{"compound": "LuBiO3", "space_group": "Pnma", "system": "Ti substituting for Bi, 25% Ti", "method": "AM05+U", "net spin moment of the cell [μB]": 1, "largest spin moment on one atom [μB]": 0.443}
{"compound": "WPt3Ni", "system": "(010) film, about 14 Å thick (on the ordered crystal's own axes)", "method": "DFT-HSE06", "density of states within about 0.2 eV of the Fermi level [states/eV per atom]": 0.568}
{"compound": "Nb2CoAl3", "space_group": "P6_3/mmc, No. 194", "method": "DFT-PBEsol", "density of states within about 0.4 eV of the Fermi level [states/eV per atom]": 0.671, "shear modulus (Hill average) [GPa]": 111.3, "Young's modulus (Hill average) [GPa]": 274.3, "elastic constant C11 [GPa]": 313.3, "elastic constant C12 [GPa]": 80.34, "elastic constant C13 [GPa]": 110.6}
{"compound": "α-Zn3BPO7", "system": "point defect S_O (site 1 of 9), 1 in 28", "method": "GAM", "computed widest gap near the Fermi level [eV]": 3.344, "computed gap between filled and empty levels [eV]": 3.344}
{"compound": "Cr3Pd2", "space_group": "I4/mmm", "system": "(110) surface, 5.9 Å film", "method": "DFT-PBEsol", "remark": "doubtful", "surface energy [J/m2]": 2.44}
{"compound": "Ti2Pt3Pd3", "space_group": "P63/mmc", "system": "neutral Ti-on-Pd antisite, 48-atom cell", "method": "DFT-r2SCAN", "density of states within about 0.4 eV of the Fermi level [states/eV per atom]": 0.447}
{"compound": "Sc2Ni6B", "space_group": "Fm-3m, No. 225", "method": "DFT-r2SCAN", "energy of formation [eV/atom]": -0.49}
{"compound": "Ta2W4Mo", "space_group": "Cm, No. 8", "system": "(010)-oriented surface, 4.5 Å film", "method": "DFT-r2SCAN", "density of states within about 0.2 eV of the Fermi level [states/eV per atom]": 1.001}
{"compound": "InNiSn", "space_group": "F-43m, No. 216", "system": "point defect Cu_Ni, 1 in 8", "method": "DFT-r2SCAN", "density of states within about 0.4 eV of the Fermi level [states/eV per atom]": 0.353}
{"compound": "PbCd3SSe3", "space_group": "Pmm2, No. 25", "method": "BLYP", "energy of formation [eV/atom]": -0.68}
{"compound": "CoTeMoO6", "system": "neutral point defect V_Mo in a sheet, 36-atom cell", "method": "DFT-r2SCAN", "remark": "not the ground state; doubtful", "ionization energy [eV]": 6.10}
{"compound": "L12 Ni3Sn", "space_group": "Pm-3m, No. 221", "system": "point defect Ca_Sn, 1 in 8", "method": "DFT-PBEsol", "density of states within about 0.4 eV of the Fermi level [states/eV per atom]": 0.942}
{"compound": "RbLiZnS2", "space_group": "F222", "method": "DFT-r2SCAN", "volume [Å³/atom]": 21.6}
{"compound": "BaSrTiSe4", "space_group": "P21/m", "system": "Zr substituting for Ti, 1 in 4", "method": "DFT-HSE06", "computed widest gap near the Fermi level [eV]": 2.689, "computed gap between filled and empty levels [eV]": 2.689}
{"compound": "ordered Ba0.5Sr0.5", "space_group": "Fd-3m, No. 227", "system": "(111)-oriented surface, 11.0 Å film", "method": "DFT-r2SCAN", "surface energy [J/m2]": 0.45}
{"compound": "Al4NP3", "space_group": "R3m, No. 160", "method": "DFT-PBEsol", "transverse speed of sound in a polycrystal [km/s]": 4.194, "elastic Debye temperature [K]": 534.7}
{"compound": "In2SeS", "space_group": "P3m1", "system": "Te substituting for Se (site 2 of 3), 1 in 9", "method": "r2SCAN+rVV10", "computed widest gap near the Fermi level [eV]": 0.858, "computed gap between filled and empty levels [eV]": 0.858}
{"compound": "Rh8Cu", "space_group": "I4/mmm, No. 139", "system": "(100)-oriented surface, 8.0 Å film", "method": "HSEsol", "computed band gap [eV]": 0.00}
{"compound": "ZrS2I2", "system": "Br substituting for I in a sheet, 1 in 12", "method": "DFT-r2SCAN", "ionization energy [eV]": 6.38}
{"compound": "V4GeSiN2", "space_group": "P-6m2", "system": "(11-20) surface, 4.4 Å film", "method": "DFT (LDA)", "remark": "doubtful: it includes the strain energy of another functional's geometry", "surface energy [J/m2]": 2.39}
{"compound": "La2PdAgGe2", "space_group": "P-6m2, No. 187", "system": "(11-20)-oriented surface, 11.0 Å film", "method": "DFT-HSE06", "density of states within about 0.2 eV of the Fermi level [states/eV per atom]": 0.542}
{"compound": "ZrCuAl2", "space_group": "P4/mmm", "system": "Ga substituting for Al, 1 in 16", "method": "DFT-HSE06", "density of states within about 0.4 eV of the Fermi level [states/eV per atom]": 0.300}
{"compound": "Rb2AgBr3Cl", "space_group": "Amm2", "system": "neutral Rb vacancy, 28-atom cell", "method": "DFT-HSE06", "density of states within about 0.4 eV of the Fermi level [states/eV per atom]": 0.335}
{"compound": "FePt2Ni", "system": "(100) film, about 9 Å thick", "method": "DFT-HSE06", "net moment [μB/atom]": 1.30}